According to r2SCAN+rVV10, a C atom (in C8H19MoN2O; bonded to 3 H and C; one of 6 alike) of the adsorbed product of the step O-Mo(NtBu)2(NMe2)* + H2O → O-Mo(NtBu)2(OH)* + HNMe2 (earlier: Mo(NtBu)2(NMe2)2 binds at O-H and loses NMe2 as HNMe2) on α-cristobalite SiO<sub>2</sub>(101) surface with 4.9 single silanol groups per nm² (coverage = 0.61/nm2) (remark: the product may have lower forms) has a d(C–H) of 1.09 Å, an interatomic distance between bonded C atoms of 1.53 Å and a height z (z = 0 at the top heavy atom of the adsorbate-free surface) of 1.6 Å.